Simulation summary

hexagonal BHf6P2 [P-62m] by r2SCAN → C_abs/V of a small sphere in water (400–700 nm) 14 μm²/μm³, C_abs/V of a small sphere in water (700–1350 nm) 3.4 μm²/μm³